DFT results

According to r2SCAN, La$_{4}$O$_{4}$STe in Cmmm, No. 65 (remark: doubtful) has an average electron effective mass of 0.76 m_0.
According to r2SCAN, AgIn2AsS2 in I-4m2 (remark: doubtful: the gap is so narrow that the bands may be inverted) has an average electron effective mass of 0.05 m_0.
According to LAK, Cl$_{4}$PdRb$_{2}$ in P4/mmm, No. 123 (remark: doubtful) has an average electron effective mass of 1.17 m_0.
At the optB88-vdW level, BInN$_{2}$ in P$\bar{4}$m2, No. 115 shows an average electron effective mass of 0.15 m_0.